Calculated properties

According to r2SCAN meta-GGA, Co2OCl2 (Fddd, #70) has a mean atomic volume of 15.9 Å3/atom.
At the r2SCAN+rVV10 level, AlPb2SbO6 (R3, #146) shows a mean atomic volume of 15.5 Å3/atom.
According to r2SCAN meta-GGA, intermetallic LiCaSn (P-6m2, #187) has a mean atomic volume of 25.0 Å3/atom.
At the r2SCAN+U+rVV10 level, Rb2LiMoCl6 (rubidium lithium molybdenum chloride) (R3, #146) shows a mean atomic volume of 25.6 Å3/atom.